First-principles data

Q: What does rev-vdW-DF2//r2SCAN+rVV10 give for the ligand transfer Cl* + Sn(acac)2 → acac* + SnCl(acac), which hands acac to a top Hf atom (originally bonded to 4 O and 3 Cl) on chlorinated (-111)-oriented slab of monoclinic HfO2 with 9.2 × 10¹⁴ chlorine atoms per cm² (cell area 1.31 nm²) (remark: r2SCAN+rVV10 missed its lab check on barriers; a far lower form of the product probably exists; a lower path may exist; includes the strain of a crowded layer; the saddle may be that of another motion)?
A: The barrier for the reverse step, starting from the adsorbed products is 1.36 eV.

Task: estimate the r2SCAN-D4//ωB97X-D3(BJ) result for the gas-phase ion-pair formation e⁻ + Mo(OEt) → Mo⁺ + OEt⁻ + e⁻ (remark: not checked against measurements).
Answer: reaction threshold energy from thermochemistry at 0 K 8.88 eV

Q: What does r2SCAN+rVV10 on rescaled r2SCAN geometries give for O trapped at a vacancy of Rh in RhSi (Pnma) (O next to 3 Si, including the vacancy's formation, O taken from O2 gas, removed Rh referred to the pure element) (remark: not checked against measurements)?
A: The solution energy without ZPE correction is 0.21 eV and the dissolution energy with r2SCAN zero-point correction is 0.26 eV.

Q: What does ωB97M-V//ωB97X-D3(BJ) give for the gas-phase dissociative electron attachment e⁻ + In(vinyl) → In⁻ + C2H3 (remark: not checked against measurements; an atom's spin-orbit lowering may be too small)?
A: The reaction threshold energy from thermochemistry at 0 K is 2.34 eV.

Task: estimate the PBEsol on HSE06 geometries result for a defect pair of a carbon interstitial and substitutional arsenic in diamond cubic silicon (charge 0, spin 1/2, about Cs symmetry, nucleus: Si with 4 Si at 2.35 to 2.36 Å, 5.38 Å from the atom with the most spin, mean of 2 alike) (remark: sensitive to the k-mesh).
Answer: N↑ − N↓ in the atom's Voronoi cell 0.010 electrons

Task: estimate the PBEsol result for the band of the Ge-O stretch of OH bonded to Ge (2 modes per cell) at the reacting site before the step O-H* + Hf(NEtMe)4 → O-Hf(NEtMe)3* + HNEtMe on germanium (100)-(2×1) surface with one OH group and one hydrogen atom per dimer and the groups lined up on one side of the row (simulation cell of 1.3 nm²).
Answer: intensity-weighted average harmonic wavenumber 632 cm⁻¹

Q: What does binary-encounter-Bethe (BEB) theory on Hartree-Fock orbitals with an ωB97M-V threshold give for gaseous CH3I (name: iodomethane) (remark: not checked against measurements)?
A: The total electron impact ionisation cross-section at 70 eV is 8.57 Å², the total electron impact ionisation cross-section at 100 eV is 7.92 Å², the total electron impact ionisation cross-section at 200 eV is 5.85 Å², the total electron impact ionisation cross-section at 500 eV is 3.25 Å² and the total electron impact ionisation cross-section at 1000 eV is 1.93 Å².

Q: What does r2SCAN with HSE06 band edges give for platinum at the gallium position in CuAu-ordered Ga0.5Al0.5As (P-4m2, tetragonal) (ordered alloy, chemical potentials referenced to the elemental phases) (remark: not checked against measurements)?
A: The defect formation enthalpy with the Fermi energy at midgap is 2.16 eV and the ground-state defect charge for EF − EV = Eg/2 is -1 e.